crystal; case; method; remark; change in forward barrier height due to zero-point energy, for hydrogen [eV]; zero-point energy contribution to the forward reaction barrier for deuterium [eV]; ΔE_ZPE,rev (H) [eV]; ZPE correction to the reverse activation energy (D) [eV]; ZPE(final state) − ZPE(initial state), H isotope [eV]; ZPE correction to ΔE_rxn with D in place of H [eV]
an O vacancy near the interface of amorphous HfO2 on amorphous In2O3; 1.3 Å into the amorphous In2O3 from interface 1, total charge 0, reaction: the O vacancy + H2 → 2 H on its cations; r2SCAN; "one path at one site in one model; only H's modes are counted; not checked against measurements"; -0.178; -0.126; -0.127; -0.090; -0.051; -0.036